formula, space group, method, orientation-averaged ρλ product [10⁻¹⁶ Ω m²], basal-plane resistivity scaling figure of merit (ρ0λ) [10⁻¹⁶ Ω m²], ρλ figure of merit for c-axis transport [10⁻¹⁶ Ω m²], ν (Hill average), longitudinal sound speed in the polycrystalline material [km s⁻¹], vt (polycrystal) [km s⁻¹]
N1 W1 Zr1, P3m1, PBEsol, 13.35, 13.78, 12.58, 0.284, 5.950, 3.265